Computed values

Calculations on Ru(10-10) + 13.1 I/nm² (adsorbed on the bare surface) (0.92 nm^2 surface supercell) with r2SCAN+rVV10 (remark: a rebuilt layer, which a real surface needn't reach; from a provisional projection; its electronic state is in doubt; r2SCAN+rVV10's magnetism here may be an artefact) yield an I-Ru ICOHP (avg.), added I attached to 3 Ru of -1.83 eV and a ⟨ICOBI⟩(I–Ru), added I, CN_Ru = 3 of 0.32.